DFT results

WC run on KNa2Ga3Te6 [C2/m] (remark: doubtful: the cell and its end members may not have kept one structure) finished: alloy formation enthalpy from the R-3m parent compounds NaGaTe2 and KGaTe2 = 5.448 meV/atom